Calculated properties

Y<sub>5</sub>Bi<sub>4</sub>Te (space group #87), V<sub>Bi</sub><sup>0</sup>, 30-atom cell, from the pure elements by r2SCAN -> defect formation energy 3.5 eV
Ca<sub>2</sub>PdIn (space group #123), Ca<sub>Pd</sub><sup>0</sup>, 32-atom cell, from the pure elements by r2SCAN -> defect formation energy 2.2 eV
La<sub>4</sub>Cu<sub>3</sub>S<sub>4</sub>O<sub>4</sub> (space group #42), V<sub>Cu</sub><sup>0</sup> (site 2 of 2), 30-atom cell, from the pure elements by SOGGA (remark: doubtful: it includes the strain energy of another functional's geometry) -> defect formation energy 1.2 eV
Sb<sub>3</sub>Te<sub>2</sub>S (space group #164), V<sub>Te</sub><sup>0</sup> (site 1 of 2), 48-atom cell, from the pure elements by r2SCAN+D4 (remark: doubtful) -> defect formation energy 1.5 eV